* cubic Ru<sub>3</sub>Rh (No. 221), +3% biaxial (110) strain at constant perpendicular cell length: PBEsol+SOC electronic density of states near the Fermi level (within about 0.2 eV) 1.054 states/eV per atom, average band velocity magnitude at E<sub>F</sub> 5.652 10⁵ m/s
* EuGaO3 (C2/m), -1.6% uniaxial strain along [100]: DFT-PBEsol maximum first-shell Eu–neighbour separation r<sub>max</sub> 2.379 Å, mean transverse strain ε<sub>trans</sub> 0.574 %